First-principles data

Compound; Space group; System; Functional; Remark; Density of states within about 0.4 eV of the Fermi level [states/eV per atom]
cubic BiPtSe; P2_13; Pb atom occupying a Bi lattice site (Pb(Bi)), 1 in every 8 substituted; r²SCAN; -; 0.409
rock-salt TiC; Fm-3m; -; optB86b-vdW; -; 0.163
monoclinic Al5Ga3N7As; Cm; neutral N vacancy (V(N)) (site 6 of 7), cell size N_atoms = 32; GGA-PBEsol; -; 0.097
trigonal Sn3Ta2S2Se8; P3m1; -; HSE06+D3(BJ); -; 0.236
hexagonal Co12Mo2TaTi; P-6m2; neutral Ta on the Mo site (Ta(Mo)), cell size N_atoms = 48; GGA-PBEsol; -; 1.025
monoclinic Ga3In3AsSb5; Cm; neutral Ga vacancy (V(Ga)) (next to 2 As and 2 Sb), cell size N_atoms = 36; r2SCAN+SOC; -; 0.278
trigonal Zr3S2Te4; P3m1; -; LDA; doubtful; 0.334
hexagonal PtIrMg4Si2; P-6m2; neutral Pt vacancy (V(Pt)), cell size N_atoms = 32; vdW-DF3-opt1; -; 0.225
AlB2-type MgB2; -; -; GGA-PBEsol; -; 0.229
rhombohedral GaAgMgBa; R3m; -; HISS; -; 0.498
Mg2NiAu4; I4/mmm; -; r²SCAN; -; 0.326
orthorhombic ordered Ta0.1875Nb0.8125; Amm2; -; HISS; -; 1.125